According to DFT (LDA), SnTiO2Se [Pmm2] has a formation energy of -1.79 eV/atom.
According to RPBE, Ta2WC3 [Immm] (remark: doubtful: it includes the strain energy of another functional's geometry) has a formation energy of -0.33 eV/atom.